{"formula": "MoNi₂P₃", "sg": "P6̄m2", "xc": "DFT-r2SCAN", "total magnetic moment per atom [μB/atom]": 0.0}
{"formula": "wurtzite InSb", "xc": "mBJ", "calculated Eg^dir − Eg (mBJ) [eV]": 0.00}
{"formula": "Ca3YH9", "sg": "Pm-3m", "xc": "DFT-PBE", "theoretical density [g/cm³]": 2.34, "crystal binding energy relative to isolated atoms [eV per atom]": 2.84, "density of states at the Fermi level [per eV per atom]": 0.06}
{"formula": "Li₃Pd₄In₄", "sg": "Pm", "xc": "r²SCAN+rVV10", "total magnetic moment per atom [μB/atom]": 0.0}
{"formula": "NiVO₃", "sg": "Cc", "xc": "r²SCAN+U", "largest atomic magnetic moment [μB]": 1.65, "net magnetization [T]": 0.00, "energy of the lowest non-ferromagnetic order relative to the ferromagnetic state [meV per magnetic atom]": -11}
{"formula": "Be₂Ti₅O₁₂", "sg": "P2/m", "xc": "r²SCAN+U", "lowest optical phonon frequency at Γ [cm^-1]": -102, "frequency of the highest optical mode at q = 0 neglecting LO–TO splitting [cm^-1]": 901}
{"formula": "Hf₃As₂Te₂", "sg": "R3̄m", "xc": "r²SCAN+rVV10", "theoretical density [g/cm³]": 9.03, "energy relative to competing phases [meV/atom]": 30, "crystal binding energy relative to isolated atoms [eV per atom]": 5.52, "density of states at the Fermi level [per eV per atom]": 0.30}
{"formula": "Li₂B₃N₃Se", "sg": "P321", "xc": "DFT-r2SCAN", "theoretical density [g/cm³]": 2.29, "energy relative to competing phases [meV/atom]": 74, "crystal binding energy relative to isolated atoms [eV per atom]": 5.61}
{"formula": "LiCrVF₆", "sg": "P3̄1c", "xc": "r²SCAN+rVV10", "mean atomic volume [Å^3/atom]": 11}
{"formula": "HfNbSi₄", "sg": "Amm2", "xc": "DFT-r2SCAN", "theoretical density [g/cm³]": 6.83, "energy relative to competing phases [meV/atom]": 90, "crystal binding energy relative to isolated atoms [eV per atom]": 5.71, "density of states at the Fermi level [per eV per atom]": 0.40}
{"formula": "NaCuSnSe2", "sg": "P4/nmm", "case": "temperature: 300, doping: 20", "xc": "a constant relaxation time in r²SCAN with spin-orbit coupling", "Seebeck coefficient at 300 K and an electron concentration of 10²⁰ cm⁻³ in the constant relaxation time approximation [μV/K]": -84, "CRTA Seebeck coefficient α at a p-type carrier density of 10²⁰ cm⁻³ and 300 K [μV/K]": 218}
{"formula": "La₇As₈", "sg": "R3̄", "xc": "DFT-r2SCAN", "total magnetic moment per atom [μB/atom]": 0.0}